First-principles data

DFT (r2SCAN) predicts that zinc replacing aluminum (Zn_Al) (next to 4 N) in Al3N2As (space group P63mc) (1 out of 24) has a lattice parameter along the a axis of 3.361 Å, a c lattice constant of 16.92 Å, a mean dopant–neighbour distance over the 4 closest atoms of 2.101 Å and a ΔV_atom/V_atom of -0.198 %. DFT (r2SCAN) predicts that niobium replacing titanium (Nb_Ti) (8-fold site) in Ti6MoCo5 (space group Immm) (1 out of 12) (remark: doubtful: it includes the strain energy of another functional's geometry) has a substitution energy of 0.6 eV. DFT (r2SCAN) predicts that Li2TaVS4 (space group Amm2) has a calculated bandgap of 0.2 eV. r²SCAN+rVV10 gives a neutral scandium-on-chromium antisite (Sc_Cr) (site 2 of 2) in ScVCr2O6 (space group R3) (40-atom simulation cell) a cell spin magnetic moment of 13 μ_B and a largest single-site spin moment (m_max) of 2.518 μ_B. SG4 gives KNa2Au3As2 (space group R-3m) a shear modulus (VRH average) of 16.15 GPa, an aggregate Young's modulus Y (VRH) of 41.90 GPa, an elastic stiffness coefficient c11 of 55.79 GPa, an elastic stiffness coefficient c12 of 25.36 GPa, an elastic stiffness coefficient c13 of 21.79 GPa and an elastic stiffness coefficient c33 of 60.85 GPa. HSEsol+SOC predicts that the (110) surface of TaNO (space group I41md) (9.7 Å film) has an electron affinity of 4.0 eV. MACE-MPA-0 (machine-learned potential) gives MnFe5Co2 (space group Cmm2) a softest optical mode frequency at q = 0 (negative if unstable) of 28.94 1/cm. r²SCAN+rVV10 gives LaIrCoO6 (space group P312) (remark: doubtful: it includes the strain energy of another functional's geometry) a formation energy of -1.8 eV/atom. hybrid DFT (HSE06) predicts that an ultrathin sheet of In2Ga6Se7S has a valence band maximum below the vacuum level of 6.3 eV. hybrid DFT (HSE06) gives W substituting for Hf (next to 6 C) in HfZrCN (space group P3m1) (1 in 8) a substitution energy of 1.6 eV. WC predicts that KSrSb (space group P63/mmc) has a calculated bandgap of 0.4 eV. DFT (PBEsol) gives Hg substituting for Cu in Cu2MnGeS4 (space group I-42m) (1 in 8) a substitution energy of 1.0 eV. DFT (r2SCAN) predicts that TaCuGe (space group Pnma) has a DOS near EF (about ±0.4 eV) of 0.214 states/eV per atom. DFT (r2SCAN) predicts that Bi substituting for Se in chalcopyrite CuBSe2 (space group I-42d) (25% Bi) has a c lattice constant of 9.821 Å, a mean dopant–neighbour distance over the 2 closest atoms of 2.367 Å and a ΔV_atom/V_atom of 9.286 %. DFT-LDA gives Y2Fe2Ga (space group P2/m) a mean atomic volume of 18 Å3/atom. HSE03 predicts that a Ca8Mg2In(0 1 0) slab (space group Imm2) (film 8.8 angstroms in thickness) (remark: doubtful: it includes the strain energy of another functional's geometry) has a surface energy σ of 0.5 J/m².